{"compound": "GaNaSiGeO6", "space_group": "C2", "method": "rSCAN", "remark": "doubtful: it includes the strain energy of another functional's geometry", "ΔH_mix relative to NaGaSi2O6 (C2/c) and NaGaGe2O6 (C2/c) [meV atom⁻¹]": 4.133}